formula; symmetry; functional; result
NiCoAs2; Pmma; PET-OMat-S (machine-learned potential); E_f -0.27 eV/atom
InSc2YN4; I4/mmm; PET-OMAD-S (machine-learned potential); volume per atom 12.4 A^3/atom